1. NbWO5 (space group I4mm): DFT (PBEsol) density of states within about 0.2 eV of the Fermi level 0.271 states/eV per atom
2. Mn2HgPb (space group P4/mmm): DFT (PBEsol) (remark: not the ground state) density of states within about 0.2 eV of the Fermi level 0.967 states/eV per atom, mean Fermi velocity 3.224 10⁵ m/s, spin polarisation near the Fermi level -59.24 %, largest spin moment on one atom 3.776 μB
3. Al4AsPS3 (space group P-6m2): DFT (PBEsol) density of states within about 0.2 eV of the Fermi level 0.167 states/eV per atom
4. N2TiW (space group R-3m), at a pressure of 3 GPa: DFT (PBEsol) density of states within about 0.2 eV of the Fermi level 0.503 states/eV per atom, mean Fermi velocity 6.344 10⁵ m/s
5. BiCuTe2 (space group P3m1): DFT (PBE) density of states within about 0.2 eV of the Fermi level 0.400 states/eV per atom, mean Fermi velocity 4.059 10⁵ m/s
6. NbS4W (space group Cm): DFT-LDA density of states within about 0.2 eV of the Fermi level 0.460 states/eV per atom
7. CaHfNi4Si4 (space group C2/m), -2% uniaxial strain parallel to [100]: DFT (PBE) density of states within about 0.2 eV of the Fermi level 0.562 states/eV per atom
8. In2HfTaSi2 (space group P-3m1): LAK density of states within about 0.2 eV of the Fermi level 0.351 states/eV per atom
9. Al2PdAu (space group Fm-3m): DFT-LDA density of states within about 0.2 eV of the Fermi level 0.206 states/eV per atom, mean Fermi velocity 12.52 10⁵ m/s, shear modulus (Hill average) 37.63 GPa, Young's modulus (Hill average) 105.0 GPa, elastic constant C11 188.5 GPa, elastic constant C12 157.8 GPa
10. Au5Sr (space group P6/mmm), -1.5% uniaxial strain parallel to [0001]: PW91 density of states within about 0.2 eV of the Fermi level 0.385 states/eV per atom
11. Mo2Pt3 (space group P-3m1), on the lattice of Mo2Ru3: DFT (PBEsol) density of states within about 0.2 eV of the Fermi level 1.315 states/eV per atom
12. MoW (space group P4/mmm): DFT (PBE) density of states within about 0.2 eV of the Fermi level 0.548 states/eV per atom